Calculated properties

Formula & Space group & Case & Method & Remark & Result \\
\hline
γ-InSe & R3m & Pt substituting for In (site 2 of 2), 1 in 14 & LDA & - & net spin moment of the cell 0.903 μB; largest spin moment on one atom 0.370 μB \\
HfCrS2Te2 & P2/m & - & LDA & - & largest spin moment on one atom 2.395 μB \\
Ba$_{2}$MgAu$_{3}$Zn$_{4}$ & P-4m2 & point defect Ag$_{\mathrm{Mg}}$, 1 out of 4 & optB88-vdW & doubtful: it includes the strain energy of another functional's geometry & substitution energy 0.16 eV \\
Au4Ag3Al & P4/mmm & neutral Au vacancy (13-fold site), 32-atom cell & PBEsol & - & density of states within about 0.4 eV of the Fermi level 0.283 states/eV per atom \\